DFT results

## monoclinic MoPAs (C2/m), (110)-oriented surface, 5.9 Å film
DFT (PBEsol) results
density of electronic states g(E) within roughly 0.2 eV on either side of the Fermi level: 0.605 states/eV per atom

## tetragonal In$_3$GaSb$_4$ (P$\bar{4}$m2), neutral In monovacancy (site 1 of 2), 32-atom cell, from the pure elements
DFT (r2SCAN) results
remark: doubtful
formation energy: 2.38 eV

## trigonal MgZn$_5$S$_3$Te$_3$ (P3m1), neutral Zn monovacancy (site 4 of 5), 36-atom cell
r2SCAN+D4 results
remark: doubtful
total spin magnetic moment of the cell: 0.482 Bohr magnetons
maximum site-projected spin moment: 0.061 Bohr magnetons

## orthorhombic BaPtIn$_2$ (Cmcm), (001)-oriented surface, 12.0 Å film
DFT (r2SCAN) results
density of electronic states g(E) within roughly 0.2 eV on either side of the Fermi level: 0.536 states/eV per atom

## monoclinic Ca$_2$RhF$_8$ (C2/m), (100)-oriented surface, 9.0 Å film
DFT (r2SCAN) results
maximum site-projected spin moment: 0.595 Bohr magnetons

## rhombohedral HfAs (R3m), neutral Hf monovacancy (site 1 of 2), 28-atom cell, Hf-rich
DFT (r2SCAN) results
formation energy: 2.38 eV

## tetragonal V$_5$Se$_4$ (I4/m), La at the vanadium position (12-fold site), 1 in 15
HSEsol results
density of electronic states g(E) within roughly 0.4 eV on either side of the Fermi level: 0.482 states/eV per atom

## hexagonal CeGa$_2$ (P6/mmm)
BLYP+SOC results
computed E$_g$: 0.00 eV
experimental value: band gap 0 eV (AlB2 type, a metal, no gap)

## trigonal InSb (P3m1), Si at the Sb position, 1 in 18
hybrid DFT (HSE06) results
remark: doubtful
ΔE$_{sub}$: 1.43 eV

## cubic TiRuFeAl (F$\bar{4}$3m), Cu at the Ru position, 1 in 8
DFT (r2SCAN) results
remark: doubtful: it includes the strain energy of another functional's geometry
ΔE$_{sub}$: 0.90 eV

## tetragonal Sc$_6$C$_2$Bi$_3$ (I4/mmm), (101)-oriented surface, 13.0 Å film
HSE12s results
work function: 3.07 eV

## Mn5Si3-type Y$_5$Si$_3$, Pd at the Y position (15-fold site), 1 in 20
hybrid DFT (HSE06) results
density of electronic states g(E) within roughly 0.4 eV on either side of the Fermi level: 0.466 states/eV per atom

## Cd4S3Te (Cm)
DFT-LDA results
E$_{form}$: -0.56 eV per atom

## rhombohedral Y$_3$RuO$_6$ (R$\bar{3}$), neutral Ru monovacancy (site 2 of 2), 40-atom cell
DFT (PBEsol) results
mean radial displacement of the defect's first coordination shell (positive outward): 0.375 Å
maximum host-atom displacement: 0.431 Å

## Pd4P (I41/a), (001) surface, 8.3 Å film
DFT (r2SCAN) results
work function: 4.50 eV

## orthorhombic Fe$_6$Pd$_8$CoNi (Cmmm)
DFT (PBEsol) results
density of electronic states g(E) within roughly 0.4 eV on either side of the Fermi level: 0.827 states/eV per atom
degree of spin polarisation around E$_F$: -59.63 %
G$_{VRH}$: 90.71 GPa
Young's modulus (Voigt–Reuss–Hill average): 236.2 GPa
maximum site-projected spin moment: 3.114 Bohr magnetons
energy relative to the composition-weighted average of Fe$_3$Pd$_4$Ni and Fe$_3$Pd$_4$Co in their I4/mmm forms: 1.374 meV/atom